an extra O atom in amorphous Ni55W45 (mean over cells, at the highest saddle of the easiest endless path) was studied in r2SCAN (remark: a learned potential made the glass), where its nearest-neighbour distance of O equals 1.90 Å and its N_c of O equals 5.
Within r2SCAN, one oxygen atom introduced into the amorphous Ti47N33O20 structure (in the deepest energy well of each simulation box, averaged over boxes) (remark: a most stable site has a host atom moved to another place, and a lower one may have been missed; a learned potential made the glass) is found to have a nearest-neighbour distance of O of 1.93 Å and a N_c of O of 3.7.